Simulation summary

Y2Pt3PdGa2 in P3m1, trigonal | r²SCAN+rVV10 | DOS within ~0.4 eV of EF 0.470 states/eV per atom
Mg5SSe4 in Immm, orthorhombic, Sb_S, sublattice concentration 1/7 | AM05 | theoretical maximum gap around the Fermi energy 0.977 eV | theoretical E_gap (HOMO-LUMO) 0.196 eV
YBiO3 in C2/c, monoclinic, Pb_Bi, sublattice concentration 1/8 | r2SCAN | total magnetic moment per cell 1 μ_B | largest atomic spin magnetic moment 0.231 μ_B
Ag6SnSb in P-6m2, hexagonal | r2SCAN | B0 88 GPa